When the prereaction complex for gas-phase formation of Ti(CH$_{3}$O)$_{3}$Cl and HCl from Ti(CH$_{3}$O)$_{2}$Cl$_{2}$ and CH$_{3}$OH by protonolysis (calculated as a singlet) is calculated with ωB97X-D3(BJ), the Ti–Cl distance (bond broken in the reaction) is 2.29 angstrom, the Ti–Cl Mayer BO (bond cleaved in the reaction) is 0.89, the H–O distance (bond broken in the reaction) is 0.97 angstrom, the H–O Mayer BO (bond cleaved in the reaction) is 0.93, the r(Ti–O) for the bond made in the reaction is 2.22 angstrom and the MBO of the Ti–O bond that forms in the reaction is 0.34.